At the DFT-PBEsol level, GeSn5C2 (R3m) (remark: without LO-TO splitting) shows an ω_max(Γ) of 643 cm⁻¹.
At the PET-MAD-S 1.6 (machine-learned potential) level, Li4PdY (F-43m) (remark: without LO-TO splitting) shows an ω_max(Γ) of 565 cm⁻¹.
According to DFT-r2SCAN, A15 trimolybdenum silicide (Pm-3n) (remark: without LO-TO splitting) has an ω_max(Γ) of 339 cm⁻¹.
At the DFT-PBEsol level, In2AsN (P4/mmm) (at 4 GPa) (remark: without LO-TO splitting) shows an ω_max(Γ) of 275 cm⁻¹.